Formula; Case; Functional; Remark; Result
alpha-quartz SiO2; substitutional Mg on the Si site complexed with a F interstitial, charge -2, spin 1/2, about C1 symmetry, nucleus: O with 1 Si at 1.67 Å and 1 Mg at 2.19 Å, part of the defect and with the most spin; HSE06; -; "¹⁷O Fermi contact term -43.7 MHz; ¹⁷O axial hyperfine parameter b with A∥ = a + 2b -132 MHz; electric quadrupole interaction constant eQV_zz/h of O-17 -13.6 MHz; electric field gradient asymmetry parameter 0.30; Voronoi spin population of the atom 0.850 electrons; s-orbital spin population in the atom's PAW sphere 0.012 electrons"
monoclinic HfO2; substitutional Si on the Hf site complexed with the O self-interstitial, charge -1, spin 1/2, about C1 symmetry, nucleus: O with 1 O at 1.98 Å and 3 Hf at 2.14 to 2.16 Å, with the most spin; PBEsol on HSE06 geometries; this charge is never the stable one; "¹⁷O Fermi contact term -41.1 MHz; ¹⁷O axial hyperfine parameter b with A∥ = a + 2b -66.1 MHz; electric quadrupole interaction constant eQV_zz/h of O-17 -4.97 MHz; Voronoi spin population of the atom 0.412 electrons"